LDA gives yttrium selenide fluoride (P4/nmm) (remark: doubtful) a static k value of 16.2.
PBEsol gives KIn$_2$ClBr$_2$ (I4/mmm) a static k value of 23.2.
HSE06+D3(BJ) predicts that Bi$_3$SbSe$_4$Te$_2$ (Cm) has a direction-averaged hole mass m$_h$ (harmonic mean) of 0.130 m₀ and an E$_{mix}$ (ref. Sb$_2$Se$_2$Te and Bi$_2$Se$_2$Te, both R3m) of 6.909 meV per atom.
HSE06 predicts that VCu3 (Pm-3m) has a bulk modulus K of 113 GPa.